{"compound": "orthorhombic AuKRbSb", "space_group": "Ama2", "system": "neutral H interstitial, 32-atom cell", "method": "PBEsol", "remark": "doubtful", "net spin moment of the cell [μB]": 0.490, "largest spin moment on one atom [μB]": 0.046}